DFT (r2SCAN) predicts that the vacancy-fluorine pair (V_Ge–Fᵢ) in diamond-cubic germanium [Fd-3m, no. 227] (at the measured lattice, charge -3) has an average net Bader charge of 3 germanium atoms at a distance of 2.3 Å from the defect centre of 0.15 e, a net atomic charge from Bader analysis for one Ge atom 2.4 Å from the center of the defect of 0.51 e, a net atomic charge from Bader analysis for one Ge atom 3.6 Å from the center of the defect of -0.02 e, an average net Bader charge of 4 germanium atoms at a distance of 3.7 Å from the defect centre of -0.01 e, a net atomic charge from Bader analysis for one Ge atom 3.9 Å from the center of the defect of -0.03 e and an average net Bader charge of 3 germanium atoms at a distance of 4.0 Å from the defect centre of -0.02 e.
DFT (r2SCAN) gives Ge on Ta's site in TaB2 [P6/mmm] a net Bader charge of germanium of 0.78 e, a magnetic moment on the Ge atom of 0 μB, a V_rel of 3.3 Å^3, a minimum Ge-B distance of 2.42 Å and a minimum Ge-Ta distance of 3.10 Å.